formula; case; method; Zr-O Wiberg bond order (bond to the leaving group); intrinsic atomic orbital charge on the central Zr [e]; intrinsic atomic orbital charge on the leaving O [e]
intermediate no. 3 in the aqueous H3PO4 reaction that cleaves the Zr-O bond of Zr(OH)3-OZr(OH)3, a ZrO2 cluster model; "1 further explicit water, etchant at 1 mol/L, a path on which the metal first binds the new group; at this point: with the bond whole and a new group other than water on the metal"; ωB97M-V/SMD//B3LYP-D4; 0.57; 1.80; -0.80
the first intermediate in the aqueous cleavage of the Zr-O bond of Zr(OH)3-OZr(OH)3 (a cluster model of ZrO2) by acetic acid; "3 further explicit waters, etchant at 1 mol/L, a path on which the metal first binds the new group; at this point: with the bond whole and a new group other than water on the metal"; ωB97M-V/SMD//B3LYP-D4; 0.45; 1.74; -0.82